{"compound": "SnO2 (P42/mnm) with Pb on 4.17% of the Sn sites (1.1×10²¹ cm⁻³)", "system": "periodic array of neutral dopants, at the undoped r2SCAN lattice, no spin-orbit coupling", "method": "TASK on r2SCAN geometries", "remark": "not checked against measurements", "doped-to-undoped conduction band velocity ratio at the filling level for one electron per dopant, corrected for supercell band folding": 0.90, "conduction-band spectral weight after unfolding, at the energy one electron per impurity atom would reach [%]": 59, "projection of the conduction band onto Pb atoms at the Fermi energy for one electron per dopant atom [%]": 26, "projected weight of the undoped conduction band on the atom to be replaced, at the level one electron per dopant would reach [%]": 2.3}
{"compound": "the reaction MoNF3* → MoF3* + N* on Mo/N-terminated β-Mo2N(001)", "method": "harmonic transition-state theory on r2SCAN+rVV10//rev-vdW-DF2", "remark": "the same calculation in rev-vdW-DF2 missed its lab check on barriers", "log10 of the forward rate coefficient in s⁻¹ at 200 °C": -8.2, "log10 of the forward rate coefficient in s⁻¹ at 300 °C": -4.4, "log10 of the forward rate coefficient in s⁻¹ at 400 °C": -1.6, "log10 of the reverse rate constant in s⁻¹ at 300 °C, per site at unit coverages": 0.4}
{"compound": "amorphous InGaZnO_x (In/Ga/Zn molar ratio 2/2/1)", "system": "O atom (bonded to 2 In and 2 Zn; 2.88 Å from the defect) at interstitial H (charge -1; as a hydroxyl; nearest metals Zn at 2.5 Å, In at 2.7 Å, Zn at 2.7 Å, In at 3.0 Å and Ga at 3.1 Å)", "method": "LAK on r2SCAN geometries", "remark": "such values missed their lab check; a learned potential made the glass; metals trap two of the electrons, and in HSE06 such forms are almost never as stable as charge +1", "nuclear quadrupole coupling constant C_Q of ¹⁷O [MHz]": 2.43}
{"compound": "gas-phase silylation reaction SnCl₄ + Si₂H₆ → Sn(SiH₃)Cl₃ + SiH₃Cl", "method": "ωB97X-D3(BJ)", "r_Sn–Si (new bond in product 1) [Å]": 2.53, "Sn-Si Mayer BO (bond formed, product 1)": 0.89, "partial atomic charge (Hirshfeld) on Sn in product 1 [e]": 0.44, "Si-Cl distance (new bond, second product) [Å]": 2.05, "Mayer's bond order for the new silicon-chlorine bond in the second-listed product": 1.13, "charge on the silicon centre in the second product by Hirshfeld partitioning [e]": 0.34}
{"compound": "N substituting for O at the 180° domain wall on (100) in ferroelectric orthorhombic (Pca2_1) Hf₀.₅Zr₀.₅O₂", "system": "with the tetragonal pattern kept and the polar layers in register, cations ordered in planes that alternate along c, charge -1, defect at (0.25, 0.75, 0.25) of the non-polar parent's cell, 3-fold O site, one defect per 51 Å² of wall", "method": "r2SCAN on r2SCAN+rVV10 geometries", "remark": "not checked against measurements; the fixed cell favours places midway through a step; uncorrected for its images' field, which can attract the wall", "binding energy of the defect to the domain wall, positive for attraction [eV]": -0.056}
{"compound": "bare W(100)", "system": "one impact of a neutral 25 eV He atom, incident along the normal, on a line that passes 1.29 Å from W at the top and 1.64 Å from W at the top, slab at 0 K, depths below the host's highest atom, negative above it", "method": "r2SCAN molecular dynamics", "remark": "one trajectory, not a mean", "projectile depth position (t = 61.2 fs) [Å]": -3.14}
{"compound": "a-Al₂O₃ with an OH site density of 7.2 sites/nm²", "system": "reaction O-H* + Ru(EtCp)2 → O-Ru(EtCp)* + EtCpH (Ru(EtCp)2 = bis(ethylcyclopentadienyl)ruthenium) at a full inhibitor layer of (dimethylamino)trimethylsilane (bound by SiMe3(NMe2) + H* → SiC3H9* + C2H7N; 2.7 per nm²), less one molecule per cell,, 1.11 nm² cell", "method": "r2SCAN+rVV10", "remark": "not checked against measurements; an unconfirmed saddle; one patch of a glass that a learned potential made; the slab has a lower form", "energy of the transition state with respect to the separated reactants [eV]": 1.90, "transition-state energy relative to the adsorbed state [eV]": 2.82, "transition-state destabilization by the inhibitor (positive if raised), inhibited minus uninhibited surface at their respective best sites [eV]": 1.03}
{"compound": "β-Si₃N₄ (0001) with surface densities of 6.0 nm⁻² for NH₂ and 6.0 nm⁻² for NH", "system": "N atom (in CH5AlN; bonded to 2 H and Al; accepting 3 H bonds from N) of the adsorbed product of the step N-AlMe2* + NH3 → N-AlMe(NH2)* + CH4 (earlier: AlMe3 monomer binds at N-H and loses Me as CH4), coverage 0.67 per nm²", "method": "r2SCAN ΔSCF on r2SCAN+rVV10 geometries", "remark": "not checked against measurements; the product may have lower forms", "ΔBE(N 1s) vs. gas-phase NH₃ (reference N bonded to 3 H) [eV]": -3.79, "initial-state component of the N 1s binding energy shift with respect to N coordinated by 3 H atoms in gaseous NH₃ [eV]": -1.41, "final-state contribution to the N 1s core-level shift relative to N bonded to 3 H in gas-phase NH₃ [eV]": -2.38}